| compound | system | functional | remark | E_CBM - E(-1/-2) [eV] | E(-1/-2) - E_VBM [eV] |
|---|---|---|---|---|---|
| O_i in a-Ga-Zn-O (Ga:Zn = 1:2) | at a site where it rests at charge 0 as a peroxide ion, with O bonded to Zn at 1.97 Å, Zn at 2.04 Å, Zn at 2.20 Å, and O bonded to Zn at 2.01 Å, Ga at 2.20 Å, Zn at 2.50 Å | DD-PBE0 | a learned potential made the glass; not checked against measurements, and a related check on crystals missed; a single hole may be bound too weakly; one site in one model | 2.09 | 1.93 |